ScNi₂VO₆ (space group P2₁/m) / PBE+U / magnetic moment: 0.40 μ_B/atom
gaspéite (NiCO₃), magnetic ordering: ferromagnetic / PBEsol+U / magnetic moment: 0.40 μ_B/atom